compound  symmetry  system  method  remark  result
organosilicate glass (SiCOH) with CH3/Si = 1 (Si22C22O33H66 model)  -  one CH4 molecule, min.-energy site, 1 cell, d(center–nearest atom) = 2.81 Å in pristine glass, min. contact d(H···H) = 2.43 Å  PBE0-D3(BJ) on r²SCAN+rVV10 geometries  not checked against measurements; the glass is a bond-switching model  energy of solution from the gas phase (negative if energetically favourable) -0.30 eV
alpha-As2Te3  -  H interstitial  HSE06  a lower state may be missing; spin-orbit coupling matters here, and is left out; this method missed its lab check  (+/-) charge transition level above the VBM 0.49 eV; (+/-) charge transition level below the CBM 0.27 eV
single O2 molecule in an interstitial position in amorphous 1:5 Ga-Zn oxide  -  charge -2, as a peroxide ion, with O bonded to Zn at 1.99 Å, Ga at 2.01 Å, Zn at 2.43 Å, and O bonded to Ga at 1.90 Å, Ga at 2.03 Å  r2SCAN  a learned potential made the glass  interatomic distance in the O–O bond 1.458 angstrom; highest local vibrational mode frequency of the defect (harmonic, frozen host) 906 1/cm; mean Bader charge on those oxygen atoms -0.72 e
polar orthorhombic (Pca21) HfO2 with Ca on 3.12% of the cation sites and compensating vacancies on 1.56% of the O sites  -  clamped to the polar phase's (001) plane at +3% biaxial strain, in its own lowest orientation, one quasi-random Hf31CaO63 cell  r²SCAN+rVV10  not checked against measurements  energy referenced to the polar Pca21 film -27.7 meV per formula unit
dissociative electron attachment to gas-phase GaCl2(OH2) yielding Cl⁻ and GaCl(OH2)  -  -  r²SCAN-D4//ωB97X-D3(BJ)  not checked against measurements  thermodynamic energy threshold E_thr at 0 K -1.02 eV
Ru  P63/mmc  Co substituting for Ru at the unstable stacking fault for 1/3[-12-10] slip on (10-10)  RPBE on r²SCAN geometries  not checked against measurements; this method finds another magnetic state  segregation energy at the site closest to the fault plane (negative = bound) 0.022 eV; minimum segregation energy among sites near the fault, negative if attractive -0.143 eV
a-In–Ga–Zn–O with cation ratio In:Ga:Zn = 2:1:1  -  O atom (bonded to 4 In; 2.51 Å from the defect) at interstitial H (charge +1; as a hydroxyl; nearest metals Zn at 2.3 Å, In at 2.6 Å, In at 2.7 Å, In at 2.9 Å and In at 2.9 Å)  r2SCAN  such values missed their lab check; a learned potential made the glass  ¹⁷O quadrupolar coupling constant C_Q -3.91 MHz; quadrupolar asymmetry 0.83
As on the N site at the 180° domain boundary on the (21-30) plane in wurtzite AlN  -  IDB* structure, kink-kink separation 2.5 cells, kink-mediated wall motion using the existing kinks, defect charge state q = 0, areal density 1/(82 Å²) on the wall  r²SCAN+rVV10  -  smallest As bond length, most stable domain-wall configuration 2.23 angstrom; AIM charge of As (Bader partitioning) at its optimal site at the domain wall -2.31 e; shortest bond length of As in the energetically favoured domain 2.23 angstrom; QTAIM (Bader) net charge of As in its favored domain -2.31 e